First-principles data

| compound | symmetry | theory | result |
|---|---|---|---|
| PdCu2Au | P4/mmm | r²SCAN | unscreened free-carrier plasma energy ħω_p 6.65 eV; lowest principal unscreened plasma frequency 6.36 eV; negative of the ratio of the real to the imaginary part of the permittivity at 633 nm 0.56; solar-weighted absorptance of an optically thick sample 33 %; T_vis of a 10 nm film 28 %; spectral width of the hyperbolic regime 0.00 eV |
| NaCaMnBr5 | C2/c | r²SCAN+U+rVV10 | nearest-neighbour Mn–Br distance 2.50 Å; nearest-neighbour Ca–Br distance 2.83 Å; nearest-neighbour Na–Br distance 2.98 Å |
| W2Ru5Ir | Amm2 | r²SCAN | mean imaginary part of the interband dielectric function from 800 to 2500 nm 52 |
| Zr7Co2Rh2 | Imm2 | r²SCAN | Bader volume averaged over Zr sites 16.7 Å^3; Bader volume averaged over Co sites 21.0 Å^3; Bader volume averaged over Rh sites 25.2 Å^3 |